DFT results

| crystal | method | binding energy [eV] |
|---|---|---|
| H2O on MgO(001) at +0.5% strain | PySCF (PBE0-D3 in an embedded cluster) | 0.607 |